DFT results

formula	symmetry	functional	result
PrAsTe	Pnma	r2SCAN+rVV10	hole effective mass along [100] 0.24 mₑ; hole eff. mass (b direction) 0.33 mₑ; mh* (∥ c) 1.1 mₑ
Li4SrBr6	Cmcm	r2SCAN meta-GGA	hole eff. mass (b direction) 1.7 mₑ; mh* (∥ c) 5.2 mₑ; hole effective mass along [100] 5.5 mₑ
LiTi2(AsO4)3	R-3c	r2SCAN meta-GGA	effective hole mass parallel to the ab plane 1.7 mₑ; mh* (∥ c) 6.6 mₑ
CsAuS₂O₈	P2₁/c	r2SCAN meta-GGA	mh* (3° from c) 4.7 mₑ; hole eff. mass (b direction) 14 mₑ; hole effective mass mh* at 3° from the (100) normal 44 mₑ
SiSeS	Ima2	r2SCAN+rVV10	hole effective mass along [100] 1.2 mₑ; mh* (∥ c) 1.4 mₑ; hole eff. mass (b direction) 9.5 mₑ
Al₃GaN₄	Pmn2₁	r2SCAN meta-GGA	mh* (∥ c) 0.49 mₑ; hole effective mass along [100] 3.2 mₑ; hole eff. mass (b direction) 3.2 mₑ
BaTiAs₂O₈	C2/m	r2SCAN meta-GGA	hole eff. mass (b direction) 1.5 mₑ; effective mass of holes in a direction inclined at 13° to [10−1] 2.1 mₑ; effective mass of holes in a direction inclined at 9° to [101] 28 mₑ
Np₂ScCs₃Te₆	C2/m	r2SCAN+rVV10	hole effective mass at 9° from the a axis 0.31 mₑ; hole eff. mass (b direction) 1.6 mₑ; m* of holes at 9° from the normal to (001) 1.9 mₑ